Computed values

A neutral Sb-on-As antisite in Sb3AsTe3 [C2/m] (42-atom cell, from the pure elements) was studied in r2SCAN+D3(BJ) (remark: doubtful: it includes the strain energy of another functional's geometry), where its formation energy E_f equals -0.34 eV.
Within r2SCAN, Ba3Sr3Ge2O2 [R-3m] is found to have a density of 4.991 g/cm3, an average nearest-neighbour interatomic distance of 2.806 angstrom, a cell parameter a of 7.359 angstrom, a lattice parameter c of 18.14 angstrom and a mean nearest-neighbour (NN) distance of germanium for a coordination number of 12 of 3.687 angstrom.
Within r2SCAN, the (100) surface of Ag5F3Br2 [C2/m] (15.4 Å film) is found to have an IP of 5.74 eV.
Within r2SCAN, the (100) surface of La3Pd [Pnma] (10.8 Å film) is found to have a DOS near EF (about ±0.2 eV) of 1.280 states/eV per atom.
An isolated sheet of germanium diarsenide (GeAs2) [Pbam, no. 55] (number of layers: 2) was studied in HSEsol, where its IP equals 5.27 eV.
Within HISS, ScInAl2N4 [C2/m, no. 12] is found to have a calculated smallest direct gap of 3.890 eV.
Within PET-OMAD-S (machine-learned potential), Sr2Hg4In2BiSb [Cm, no. 8] is found to have a bulk modulus B0 of 42 GPa.
Within PBEsol, neutral C in an interstitial position (C(i)) in Y2ScZn [P4mm, no. 99] (simulation box of 32 atoms) is found to have a DOS near EF (about ±0.4 eV) of 1.195 states/eV per atom.